DFT results

At the HSE06 level, the NaBC6H3F5 (001) surface (P21) (F-terminated, with F and C beneath, from the bulk band edges) shows an electron affinity of 2.48 eV.

According to HSE06, Ge3As2P (C2/m) has a calculated monolayer band gap of 2.31 eV.

At the r2SCAN level, the Zr2Cr3Mn (001) surface (C2/m) (Zr-terminated, with Mn beneath and, on the other side, terminated by 3 Cr, with Zr beneath) shows an average surface energy of 2.06 J/m² and an azimuthally averaged mean surface stress (tensile > 0) of 0.1 N/m.

According to r2SCAN, the HoRh (111) surface (Pm-3m) (terminated by a half layer of Rh, with Ho beneath) has a tensile surface stress τ averaged over in-plane directions of 2.2 N/m.

At the HSE06 level, an interstitial hydrogen atom in chalcopyrite CdSnP2 shows a (+/0) CTL above the VBM of 1.20 eV and a (+/0) CTL below the CBM of 0.00 eV.

At the r²SCAN with HSE06 band edges level, lithium substituting for zinc in Zn2SiO4-III (in the growth that favours it most) (remark: further charges may be stable) shows a formation energy at the VBM for charge state 0 of 1.81 eV and a formation energy at the VBM for charge state -1 of 3.29 eV.

At the r2SCAN level, the BaCuScSe3 (130) surface (Cmcm) (Cu-terminated, with Ba beneath) shows a specific surface energy of 0.41 J/m².

According to r²SCAN+rVV10 with HSE06 band edges, W on Sb's site in CuSbS3 (R-3) has a (+/0) CTL above the VBM of 0.63 eV, a (+/0) CTL below the CBM of 0.24 eV, a (0/-) CTL above the VBM of 0.86 eV and a (0/-) CTL below the CBM of 0.01 eV.